First-principles data

r2SCAN predicts that the (001) orthorhombic PrGeSi surface (space group #74) has a γ_surf of 0.65 J/m².